DFT results

HSE run on Y4Mo4O11 (Pbam) finished: calculated band gap = 0.7 eV
r²SCAN run on Sr2Rh3Sn(10-11) surface (R-3m) finished: workfunction = 2.4 eV
r²SCAN+rVV10 run on LiGe3SbTe5 (R3m), neutral Te vacancy finished: change in net magnetic moment per vacancy = 0.00 μB
r²SCANh run on Ag8HgCd3Zn12Ga8S32 (P1) finished: calculated band gap = 2.6 eV
GGA-PBEsol run on Ag2HgSnSe4 (Pmn21), (010) surface finished: ionisation energy = 5.1 eV
HSE run on beta-TeO3, treated as non-magnetic finished: ΔEf = -0.8 eV per atom [experiment: TeO3 (R-3c): formation enthalpy = -83.6 kcal/mol]
r²SCAN+U run on Y7Cu16FeO32 (C2) (remark: the magnetic order is undecided) finished: magnetic moment per atom = 0.1 μB/atom
r²SCAN run on Mg2Si2As3P (C2) finished: energy cost of the most favourable interchange of two atoms of different species = 1.68 eV
r²SCAN+rVV10 run on Sc3Ni2Ir (P4/mmm) finished: bulk modulus B = 138 GPa
HSE run on Ag2InGaS4 (I-4) finished: calculated smallest direct gap = 1.85 eV, calculated electronic band gap Eg with SOC included = 1.85 eV
HSE run on Ca3GeBr2 (Immm) finished: calculated band gap = 0.8 eV
r²SCAN run on Rh8Zn5B4(110) surface (Cmmm), slab: large finished: hydrogen adsorption energy calculated with the r²SCAN functional = -0.53 eV, CO adsorption energy using the regularized-restored SCAN (r²SCAN) functional = -2.15 eV, r²SCAN adsorption energy difference ΔE_H − ΔE_CO = 1.62 eV
r²SCAN+U, scaled to measurement run on ilmenite-type ZnGeO3 (R-3) finished: photoluminescence (PL) emission energy of divalent manganese from r2SCAN with a Hubbard U correction = 1.90 eV
the study of doping limits (r²SCAN, against HSE06's band edges) run on Cu6SnWS8 (P-4m2) finished: CBM energy minus n-type Fermi-level pinning energy = -0.072 eV, EF − EV at the p-type doping limit = 0.15 eV
r²SCAN run on La2Pt3ZnSi4 (P-4m2) finished: ΔEf = -1.1 eV per atom
r²SCAN run on Sc6SiSe5 (C2/m) finished: specific surface energy of the easiest face in its most favourable termination = 0.63 J/m^2
r²SCAN+rVV10 run on Co(ClO4)2 (R-3) finished: bulk modulus B = 25 GPa
r²SCAN run on Hf4InN2 (Cmcm) finished: bulk modulus B = 179 GPa
HSE run on LiBeP (P4/nmm) finished: magnetic moment per atom = 0.0 μB/atom
r²SCANh run on BaCa7Ti16O40 (Fmm2) finished: calculated band gap = 4.5 eV
r²SCAN+rVV10 run on Zn3TeS2 (Cc) finished: ΔEf = -0.8 eV per atom
r²SCAN run on Ba3Al3N5 (P-1) finished: mean atomic volume = 16 Å^3/atom
r²SCAN run on Ac5GaTe4 (I4/m) finished: ρ = 7.54 g/cm3, energy above the lowest-energy combination of other phases = 4 meV/atom, atomisation energy per atom = 4.54 eV per atom, D(EF) = 0.40 per eV per atom
r²SCAN+rVV10 run on LiSi2N3(010) surface (Cmc21) finished: surface formation energy = 2.3 J/m^2